Simulation summary

Crystal & Space group & System & Theory & Remark & Result \\
\hline
Sc$_{4}$Ir$_{7}$Si$_{6}$ & Im$\bar{3}$m & r2SCAN structure & r2SCAN+SOC + Boltzmann transport with a constant relaxation time & the same calculation in r2SCAN missed its lab check on Hall coefficients for a constant mean free path; the mean Hall coefficient's sign depends on the scattering that is assumed & ordinary weak-field Hall coefficient at 295 K (negative if electron-like) -2.34 ×10⁻¹⁰ m³/C \\
C49 HfSi$_{2}$ & Cmcm & r2SCAN structure, axes c < a < b & PBEsol + Boltzmann transport with a constant mean free path & the same calculation in r2SCAN missed its lab check; so anisotropic that a polycrystal's value can lie far from the mean & ordinary weak-field Hall coefficient at 295 K (negative if electron-like) (field along a) -19.1 ×10⁻¹⁰ m³/C; ordinary weak-field Hall coefficient at 295 K (negative if electron-like) (field along b) -6.25 ×10⁻¹⁰ m³/C; ordinary weak-field Hall coefficient at 295 K (negative if electron-like) (field along c) -20.3 ×10⁻¹⁰ m³/C; ordinary weak-field Hall coefficient at 295 K (negative if electron-like) (averaged over directions) -15.2 ×10⁻¹⁰ m³/C \\
Ni$_{2}$Ta$_{9}$S$_{6}$ & P$\bar{6}$2m & r2SCAN structure & PBEsol + Boltzmann transport with a constant mean free path & the same calculation in r2SCAN missed its lab check; so anisotropic that a polycrystal's value can lie far from the mean & ordinary weak-field Hall coefficient at 295 K (negative if electron-like) (field along a) -1.39 ×10⁻¹⁰ m³/C; ordinary weak-field Hall coefficient at 295 K (negative if electron-like) (field along c) 19.3 ×10⁻¹⁰ m³/C; ordinary weak-field Hall coefficient at 295 K (negative if electron-like) (averaged over directions) 5.51 ×10⁻¹⁰ m³/C \\
Ca$_{3}$Tl$_{5}$ & Cmcm & r2SCAN structure, axes b < a < c & PBEsol + Boltzmann transport with a constant relaxation time & the same calculation in r2SCAN missed its lab check on Hall coefficients for a constant mean free path; a component's sign depends on the scattering that is assumed & ordinary weak-field Hall coefficient at 295 K (negative if electron-like) (field along a) -4.03 ×10⁻¹⁰ m³/C; ordinary weak-field Hall coefficient at 295 K (negative if electron-like) (field along b) 3.54 ×10⁻¹⁰ m³/C; ordinary weak-field Hall coefficient at 295 K (negative if electron-like) (field along c) -1.35 ×10⁻¹⁰ m³/C; ordinary weak-field Hall coefficient at 295 K (negative if electron-like) (averaged over directions) -0.612 ×10⁻¹⁰ m³/C \\
Ni3Bi2S2 & C2/m & r2SCAN structure, axes c < b < a & PBEsol + Boltzmann transport with a constant mean free path & the same calculation in r2SCAN missed its lab check & ordinary weak-field Hall coefficient at 295 K (negative if electron-like) (averaged over directions) 0.142 ×10⁻¹⁰ m³/C \\
La$_{2}$Zn$_{5}$Pb & Cmcm & r2SCAN structure, axes a < c < b & r2SCAN+SOC + Boltzmann transport with a constant relaxation time & the same calculation in r2SCAN missed its lab check on Hall coefficients for a constant mean free path; a component's sign depends on the scattering that is assumed; so anisotropic that a polycrystal's value can lie far from the mean & ordinary weak-field Hall coefficient at 295 K (negative if electron-like) (field along a) -6.38 ×10⁻¹⁰ m³/C; ordinary weak-field Hall coefficient at 295 K (negative if electron-like) (field along b) -2.03 ×10⁻¹⁰ m³/C; ordinary weak-field Hall coefficient at 295 K (negative if electron-like) (field along c) 4.30 ×10⁻¹⁰ m³/C; ordinary weak-field Hall coefficient at 295 K (negative if electron-like) (averaged over directions) -1.37 ×10⁻¹⁰ m³/C \\
CaAuGa & Pnma & r2SCAN structure, axes b < a < c & LAK + Boltzmann transport with a constant relaxation time & the same calculation in r2SCAN missed its lab check on Hall coefficients for a constant mean free path; the mean Hall coefficient's sign depends on the scattering that is assumed & ordinary weak-field Hall coefficient at 295 K (negative if electron-like) (field along a) 4.86 ×10⁻¹⁰ m³/C; ordinary weak-field Hall coefficient at 295 K (negative if electron-like) (field along b) -2.06 ×10⁻¹⁰ m³/C; ordinary weak-field Hall coefficient at 295 K (negative if electron-like) (field along c) 0.962 ×10⁻¹⁰ m³/C; ordinary weak-field Hall coefficient at 295 K (negative if electron-like) (averaged over directions) 1.25 ×10⁻¹⁰ m³/C \\
CaMgPd & Pnma & r2SCAN structure, axes b < a < c & r2SCAN + Boltzmann transport with a constant relaxation time & this method missed its lab check on Hall coefficients for a constant mean free path & ordinary weak-field Hall coefficient at 295 K (negative if electron-like) (field along a) -1.94 ×10⁻¹⁰ m³/C; ordinary weak-field Hall coefficient at 295 K (negative if electron-like) (field along b) 0.381 ×10⁻¹⁰ m³/C; ordinary weak-field Hall coefficient at 295 K (negative if electron-like) (field along c) -0.860 ×10⁻¹⁰ m³/C; ordinary weak-field Hall coefficient at 295 K (negative if electron-like) (averaged over directions) -0.806 ×10⁻¹⁰ m³/C \\
BaTaSe$_{3}$ & P6$_{3}$/mmc & r2SCAN structure & r2SCAN + Boltzmann transport with a constant mean free path & this method missed its lab check; without dispersion, so weakly bound layers or chains may lie too far apart; so anisotropic that a polycrystal's value can lie far from the mean & ordinary weak-field Hall coefficient at 295 K (negative if electron-like) (field along a) -8.82 ×10⁻¹⁰ m³/C; ordinary weak-field Hall coefficient at 295 K (negative if electron-like) (field along c) -61.0 ×10⁻¹⁰ m³/C; ordinary weak-field Hall coefficient at 295 K (negative if electron-like) (averaged over directions) -26.2 ×10⁻¹⁰ m³/C \\
BaAu$_{2}$Sb$_{2}$ & P2$_{1}$/m & r2SCAN structure, axes b < a < c & PBEsol + Boltzmann transport with a constant mean free path & the same calculation in r2SCAN missed its lab check; without dispersion, so weakly bound layers or chains may lie too far apart; so anisotropic that a polycrystal's value can lie far from the mean & ordinary weak-field Hall coefficient at 295 K (negative if electron-like) (averaged over directions) 2.47 ×10⁻¹⁰ m³/C \\
Na$_{3}$Cu$_{4}$S$_{4}$ & Pbam & r2SCAN structure, axes c < a < b & r2SCAN + Boltzmann transport with a constant mean free path & this method missed its lab check; the mean Hall coefficient's sign depends on the scattering that is assumed; the bands' parts of the mean Hall coefficient nearly cancel, so unequal scattering could change even its sign; so anisotropic that a polycrystal's value can lie far from the mean; numerically unsure, as it hardly conducts in one direction & ordinary weak-field Hall coefficient at 295 K (negative if electron-like) (field along a) 43.4 ×10⁻¹⁰ m³/C; ordinary weak-field Hall coefficient at 295 K (negative if electron-like) (field along b) 31.8 ×10⁻¹⁰ m³/C; ordinary weak-field Hall coefficient at 295 K (negative if electron-like) (field along c) -84.8 ×10⁻¹⁰ m³/C; ordinary weak-field Hall coefficient at 295 K (negative if electron-like) (averaged over directions) -3.20 ×10⁻¹⁰ m³/C \\
YRh2 & Fd-3m & r2SCAN structure & r2SCAN+SOC + Boltzmann transport with a constant mean free path & the same calculation in r2SCAN missed its lab check & ordinary weak-field Hall coefficient at 295 K (negative if electron-like) 2.34 ×10⁻¹⁰ m³/C \\